Computed values

Within HSE06 on r²SCAN geometries, an O atom (bonded to 2 Ga and 1 Zn; 2.95 Å from the defect) at an O vacancy (charge +2; the missing O was bonded to 1 In, 1 Ga and 1 Zn; nearest metals In at 2.2 Å, Ga at 2.5 Å, Zn at 2.7 Å, Zn at 3.0 Å and Ga at 3.8 Å) in amorphous indium gallium zinc oxide with an atomic ratio of In:Ga:Zn = 1:3:2 (remark: such values missed their lab check; a learned potential made the glass; includes a lasting rearrangement of the glass) is found to have a ¹⁷O QCC (C_Q) of 5.58 MHz.
A Zn atom (bonded to 4 O; 2.26 Å from the defect) at an O vacancy holding one H (charge -1; as H on metal; the missing O was bonded to 1 In, 1 Ga and 2 Zn; nearest metals Zn at 1.7 Å, Ga at 2.0 Å, Zn at 2.3 Å, In at 2.5 Å and Zn at 3.2 Å) in amorphous InGaZnO4 of low density (4.75 g/cm³) was studied in r²SCAN (remark: not checked against measurements; a learned potential made the glass; it may ionize in a larger cell; metals trap two of the electrons, and in HSE06 such forms are almost never as stable as charge +1; without the cell's charged background, about 0.2 eV higher per unit of positive charge; with the core hole its sign may differ), where its Zn 1s XPS binding energy shift (initial-state approximation) referenced to the mean of all Zn sites in the defect-free film equals -0.05 eV and its defect-induced initial-state shift in the Zn 1s binding energy of the same atom equals -0.32 eV.
An ordered monolayer of the sulfonic acid C6H6O3S (R-SO3H → RSO3* + H*, R = phenyl, H* on a surface anion) on clean (101) facet of anatase-phase TiO2 (molecular coverage 2.58 nm⁻², 1 per periodic cell) was studied in rev-vdW-DF2, where its average number of bonds to the surface equals 2 per molecule and its average O(molecule)–Ti(surface) bond distance equals 2.13 angstrom.
antipolar orthorhombic (Pbca) Hf0.5Zr0.5O2 with Y on 3.12% of the cation sites, Ga on 3.12% of the cation sites and compensating vacancies on 1.56% of the O sites (stress-free, one quasi-random Hf15Zr15YGaO63 cell) was studied in r²SCAN (remark: not checked against measurements), where its smallest pseudocubic lattice constant equals 5.033 angstrom, its middle pseudocubic lattice parameter equals 5.092 angstrom and its largest of the three pseudocubic cell lengths equals 5.244 angstrom.